DFT results

| formula | space group | case | functional | result |
|---|---|---|---|---|
| VNiO<sub>2</sub> | R-3m | - | r2SCAN+U | mass per unit volume 6.08 g/cm3; energy relative to competing phases 236 meV/atom |
| IrMgAs<sub>2</sub>Se<sub>6</sub> | P2<sub>1</sub>/m | - | r2SCAN+rVV10 | mass per unit volume 6.33 g/cm3; energy relative to competing phases 74 meV/atom; E<sub>coh</sub> 3.62 eV/atom; DOS(E<sub>F</sub>) 0.09 per eV per atom |
| HfCu<sub>4</sub>O<sub>4</sub> | Immm | - | DFT (r2SCAN) | mass per unit volume 6.87 g/cm3; energy relative to competing phases 125 meV/atom; E<sub>coh</sub> 5.18 eV/atom |
| BiMoO3 | P21/c | - | r2SCAN+rVV10 | mass per unit volume 7.90 g/cm3; energy relative to competing phases 93 meV/atom; E<sub>coh</sub> 5.11 eV/atom; DOS(E<sub>F</sub>) 0.29 per eV per atom |
| orthorhombic Y2TiO5 | Pnma | - | r2SCAN+rVV10 | mass per unit volume 4.94 g/cm3; E<sub>coh</sub> 7.25 eV/atom |
| SnAuCs<sub>2</sub> | I-4c2 | - | DFT (r2SCAN) | mass per unit volume 5.64 g/cm3; energy relative to competing phases 42 meV/atom; E<sub>coh</sub> 2.35 eV/atom |
| TaScFeO<sub>5</sub> | P2<sub>1</sub>/c | - | r2SCAN+U | mass per unit volume 5.80 g/cm3; energy relative to competing phases 16 meV/atom |
| Ti<sub>2</sub>Hf<sub>5</sub>B<sub>2</sub> | Cmmm | - | DFT (r2SCAN) | mass per unit volume 10.89 g/cm3; energy relative to competing phases 81 meV/atom; E<sub>coh</sub> 6.27 eV/atom; DOS(E<sub>F</sub>) 0.92 per eV per atom |
| Ni<sub>2</sub>·H<sub>2</sub>O | Pc | - | r2SCAN+rVV10 | mass per unit volume 5.44 g/cm3; energy relative to competing phases 75 meV/atom; E<sub>coh</sub> 4.03 eV/atom; DOS(E<sub>F</sub>) 0.43 per eV per atom |
| PbTcNa<sub>2</sub> | R3m | - | DFT (r2SCAN) | mass per unit volume 5.74 g/cm3; energy relative to competing phases 48 meV/atom; E<sub>coh</sub> 2.94 eV/atom; DOS(E<sub>F</sub>) 0.52 per eV per atom |
| barium monoferrite (Fe<sub>2</sub>BaS<sub>4</sub>) | - | - | DFT (r2SCAN) | mass per unit volume 3.90 g/cm3; energy relative to competing phases 9 meV/atom; E<sub>coh</sub> 4.48 eV/atom |
| AcPtPO | I4/mmm | no spin | r2SCAN+rVV10 | mass per unit volume 10.49 g/cm3; E<sub>coh</sub> 6.20 eV/atom; DOS(E<sub>F</sub>) 0.422 per eV per atom |